formula  theory  formation energy [eV per atom]  lab value
clinopyroxene MgGeO$_3$  PBEsol  -2.22  MgGeO3 (phase not stated): formation enthalpy -1208.3 kJ/mol, or -2.5046 eV/atom (298 K)